First-principles data

[r²SCAN] monoclinic Ca₂Ag₂Si [C2/c]: R at λ = 450 nm = 57 %, R at λ = 550 nm = 59 %, R at λ = 633 nm = 59 %, R at λ = 650 nm = 60 %
[r²SCAN] tetragonal Y₂MgRu₅B₂ [P4/mbm]: R at λ = 450 nm = 40 %, R at λ = 550 nm = 48 %, R at λ = 633 nm = 61 %, R at λ = 650 nm = 62 %
[r²SCAN] tetragonal TbB₄ [P4/mbm]: R at λ = 450 nm = 33 %, R at λ = 550 nm = 33 %, R at λ = 633 nm = 40 %, R at λ = 650 nm = 41 %
[r²SCAN] orthorhombic Zr₆IrZn₅ [Cmmm]: R at λ = 450 nm = 52 %, R at λ = 550 nm = 57 %, R at λ = 633 nm = 56 %, R at λ = 650 nm = 56 %
[r²SCAN] rhombohedral Mg₄Pd₅Sn₄ [R3m]: R at λ = 450 nm = 17 %, R at λ = 550 nm = 75 %, R at λ = 633 nm = 83 %, R at λ = 650 nm = 84 %
[r2SCAN+U] cubic Ba₂FeRhO₆ [Fm-3m]: R at λ = 450 nm = 23 %, R at λ = 550 nm = 16 %, R at λ = 633 nm = 26 %, R at λ = 650 nm = 27 %
[r²SCAN] Ba3Ca4Au4 [Immm]: R at λ = 450 nm = 58 %, R at λ = 550 nm = 64 %, R at λ = 633 nm = 68 %, R at λ = 650 nm = 68 %
[r²SCAN] cubic AuGaGe [F-43m]: R at λ = 450 nm = 72 %, R at λ = 550 nm = 70 %, R at λ = 633 nm = 64 %, R at λ = 650 nm = 63 %
[r²SCAN] hexagonal LaZn₂Al₃ [P6/mmm]: R at λ = 450 nm = 64 %, R at λ = 550 nm = 65 %, R at λ = 633 nm = 64 %, R at λ = 650 nm = 64 %
[r²SCAN] tetragonal NbRhCu [I4mm]: R at λ = 450 nm = 56 %, R at λ = 550 nm = 54 %, R at λ = 633 nm = 50 %, R at λ = 650 nm = 49 %
[r²SCAN] tetragonal CaMg₃Ag₄ [P4/mmm]: R at λ = 450 nm = 82 %, R at λ = 550 nm = 85 %, R at λ = 633 nm = 85 %, R at λ = 650 nm = 85 %
[r2SCAN+rVV10] tetragonal Ba₄CuZn [P4/mmm]: R at λ = 450 nm = 43 %, R at λ = 550 nm = 47 %, R at λ = 633 nm = 53 %, R at λ = 650 nm = 54 %
[r²SCAN] TiPd5Sn [P4/mmm]: R at λ = 450 nm = 62 %, R at λ = 550 nm = 68 %, R at λ = 633 nm = 69 %, R at λ = 650 nm = 69 %
[r²SCAN] Hf5Co2Au [I4/mcm]: R at λ = 450 nm = 50 %, R at λ = 550 nm = 54 %, R at λ = 633 nm = 58 %, R at λ = 650 nm = 58 %
[r²SCAN] FePd2 [P-3m1]: R at λ = 450 nm = 60 %, R at λ = 550 nm = 60 %, R at λ = 633 nm = 61 %, R at λ = 650 nm = 62 %
[r²SCAN] trigonal YInSn [P3m1]: R at λ = 450 nm = 56 %, R at λ = 550 nm = 49 %, R at λ = 633 nm = 49 %, R at λ = 650 nm = 49 %
[r²SCAN] tetragonal La₂Ir₄AuSn₃ [P-4m2]: R at λ = 450 nm = 51 %, R at λ = 550 nm = 47 %, R at λ = 633 nm = 53 %, R at λ = 650 nm = 55 %
[r²SCAN] cubic MgHfPdCu [F-43m]: R at λ = 450 nm = 36 %, R at λ = 550 nm = 35 %, R at λ = 633 nm = 52 %, R at λ = 650 nm = 55 %
[r²SCAN] orthorhombic Ni₄GaP [Pmc2₁]: R at λ = 450 nm = 53 %, R at λ = 550 nm = 53 %, R at λ = 633 nm = 54 %, R at λ = 650 nm = 54 %
[r²SCAN] IrPtGa4 [I41/amd]: R at λ = 450 nm = 40 %, R at λ = 550 nm = 65 %, R at λ = 633 nm = 81 %, R at λ = 650 nm = 82 %
[r²SCAN] orthorhombic HfNbMo₁₄ [Cmmm]: R at λ = 450 nm = 59 %, R at λ = 550 nm = 60 %, R at λ = 633 nm = 61 %, R at λ = 650 nm = 61 %
[r²SCAN] hexagonal YRu₃B₂ [P6/mmm]: R at λ = 450 nm = 45 %, R at λ = 550 nm = 42 %, R at λ = 633 nm = 60 %, R at λ = 650 nm = 63 %
[r2SCAN+U] CaEu2Cu2O6 [C2/c]: R at λ = 450 nm = 17 %, R at λ = 550 nm = 14 %, R at λ = 633 nm = 13 %, R at λ = 650 nm = 12 %
[r2SCAN+rVV10] monoclinic Ba₂PtSb₂ [C2/m]: R at λ = 450 nm = 38 %, R at λ = 550 nm = 38 %, R at λ = 633 nm = 39 %, R at λ = 650 nm = 40 %
[r²SCAN] tetragonal TiV₂W₅ [I4/mmm]: R at λ = 450 nm = 55 %, R at λ = 550 nm = 56 %, R at λ = 633 nm = 58 %, R at λ = 650 nm = 58 %
[r²SCAN] Zr3Al2O [P4132]: R at λ = 450 nm = 50 %, R at λ = 550 nm = 51 %, R at λ = 633 nm = 52 %, R at λ = 650 nm = 53 %
[r²SCAN] orthorhombic SrRhO₂ [Cmcm]: R at λ = 450 nm = 15 %, R at λ = 550 nm = 27 %, R at λ = 633 nm = 33 %, R at λ = 650 nm = 33 %
[r²SCAN] tetragonal Ca₂IrGe₂ [P4/mbm]: R at λ = 450 nm = 39 %, R at λ = 550 nm = 42 %, R at λ = 633 nm = 45 %, R at λ = 650 nm = 45 %
[r²SCAN] NdZnSn [P63/mmc]: R at λ = 450 nm = 50 %, R at λ = 550 nm = 47 %, R at λ = 633 nm = 53 %, R at λ = 650 nm = 55 %
[r²SCAN] monoclinic Rh₃Ir₂ [P2₁/m]: R at λ = 450 nm = 77 %, R at λ = 550 nm = 80 %, R at λ = 633 nm = 80 %, R at λ = 650 nm = 80 %
[r²SCAN] RhSb3 [Im-3]: R at λ = 450 nm = 57 %, R at λ = 550 nm = 56 %, R at λ = 633 nm = 56 %, R at λ = 650 nm = 55 %
[r²SCAN] orthorhombic CaYSi₃ [Cmcm]: R at λ = 450 nm = 39 %, R at λ = 550 nm = 51 %, R at λ = 633 nm = 55 %, R at λ = 650 nm = 55 %